DFT results

Pt4GeSi3 (space group Pm), Al substituting for Si (site 2 of 3), 1 in 12 | PBEsol | a-axis lattice constant 5.633 angstrom | b 3.615 angstrom | cell parameter along the c axis 5.990 angstrom | mean dopant–neighbour distance over the 8 closest atoms 2.657 angstrom | lattice volume change on a per-atom basis 0.175 %
In2GaAl2As5(11-20) surface (space group R3m), film 6.2 angstroms in thickness | LDA | VBM depth below vacuum 5.3 eV
MgCo3O4(100) surface (space group C2/m), film 14.3 angstroms in thickness | PBEsol (remark: not the ground state) | maximum atom-resolved spin moment 2.446 μ_B
MnP-type FeP (space group Pnma), neutral N_i, in the iron-rich limit, using a cell of 32 atoms | PBEsol | defect formation enthalpy ΔHf 2.6 eV
Ta3Nb2C5 (space group Immm) | optB88-vdW (remark: doubtful) | N(E) within ~0.4 eV of EF 0.334 states/eV per atom
InGaPAs(010) surface (space group Cm), film 10.3 angstroms in thickness | PBE | calculated minimum direct band gap 1.069 eV
In2Ga2SbP3 (space group Cmm2) | LDA | mean bond length at the Ga site for 4-fold coordination 2.436 angstrom
WMo2 (space group Cmcm), (001) surface, 6.7 Å film | r2SCAN (remark: doubtful: it includes the strain energy of another functional's geometry) | surface energy 3.3 J m-2
Nb2WMo2(110) surface (space group C2/m), film 8.5 angstroms in thickness | PBE | work function 4.2 eV
La3YO6 (space group P3m1), (11-20) surface, 5.8 Å film | r2SCAN+rVV10 | VBM depth below vacuum 3.9 eV
WTe2, sheet, biaxial strain ε∥ = +1% | HSE06 | E_vac − E_CBM 3.5 eV
Sc3BIn (space group R-3m), N_B, 1 in every 7 substituted | PET-OMat-S (machine-learned potential) | substitutional energy -4.1 eV